Within r2SCAN+rVV10//rev-vdW-DF2, the loss of one H atom from adsorbed HCOOH to the Pt(111) surface, leaving COOH* and H* (remark: not checked against measurements) is found to have a reaction energy at infinite separation of the adsorbed species of -0.68 eV.
Within r2SCAN+rVV10//rev-vdW-DF2, the reaction Rh(CH2CHCHCH2)(Cp)* + O* → Rh(Cp)* + CH2CHCH(CH2)O* on Rh(100) (remark: this method puts whole depositions too far uphill; an adsorbate's ring lies on the surface, and has nearly left its metal) is found to have a reaction energy at infinite separation of the adsorbed species of 0.48 eV.
the loss of one H atom from adsorbed CHC to the Ir(100) surface, leaving C2* and H* was studied in r2SCAN+rVV10//rev-vdW-DF2 (remark: not checked against measurements), where its reaction energy at infinite separation of the adsorbed species equals 0.70 eV.
the reaction AlFI* → AlI* + F* on Al-terminated NiAl(100) was studied in optB88-vdW//rev-vdW-DF2 (remark: this method puts whole depositions too far uphill), where its reaction energy at infinite separation of the adsorbed species equals -0.46 eV.
the reaction Zr(C2H4)Cp2Cl* → ZrCp2Cl* + C2H4* on Al-terminated D023-ZrAl3(110) was studied in rev-vdW-DF2 (remark: this method puts whole depositions too far uphill), where its reaction energy at infinite separation of the adsorbed species equals -0.50 eV.
Within optB88-vdW//rev-vdW-DF2, the reaction H2* → 2 H* on Ru(10-15) precovered with 1.2 cymene per nm² (1.69 nm² cell, cymene: p-cymene) (remark: not checked against measurements; an adsorbed state may be short-lived; it may split as it lands) is found to have a reaction energy at infinite separation of the adsorbed species of -1.06 eV.
Hf(NH)Br4* → HfBr4* + NH* on Hf/N-terminated HfN(100) was studied in optB88-vdW//rev-vdW-DF2 (remark: this method puts whole depositions too far uphill), where its reaction energy at infinite separation of the adsorbed species equals 0.91 eV.
Within r2SCAN+rVV10//rev-vdW-DF2, RuH(PF3)4* → Ru(PF3)4* + H* on Al/Ru-terminated RuAl(110) (remark: this method puts whole depositions too far uphill; the slab's lower magnetic state isn't used) is found to have a reaction energy at infinite separation of the adsorbed species of -0.46 eV.